Computed values

dissociation of adsorbed MoI3 into MoI2* and I* on Si-terminated Mo3Si(110) by rev-vdW-DF2 -> Mo-I bond length in the transition state (breaking bond) 4.18 angstrom, magnitude of the imaginary vibrational wavenumber at the saddle point, slab kept rigid 21 cm⁻¹, total net Bader charge of the adsorbed species in the TS geometry -0.66 e, ZPE correction to Ea,fwd 0.00 eV
MoO2I* → MoO2* + I* on the Si-terminated tetragonal MoSi2(112) surface by rev-vdW-DF2 (remark: the surface itself rearranges) -> Mo-I bond length in the transition state (breaking bond) 3.29 angstrom, magnitude of the imaginary vibrational wavenumber at the saddle point, slab kept rigid 21 cm⁻¹, total net Bader charge of the adsorbed species in the TS geometry -1.84 e, ZPE correction to Ea,fwd -0.01 eV
bond scission of adsorbed MoOI2 that gives MoOI* and I* on molybdenum (321) by rev-vdW-DF2 -> Mo-I bond length in the transition state (breaking bond) 4.05 angstrom, magnitude of the imaginary vibrational wavenumber at the saddle point, slab kept rigid 24 cm⁻¹, total net Bader charge of the adsorbed species in the TS geometry -1.54 e, ZPE correction to Ea,fwd 0.00 eV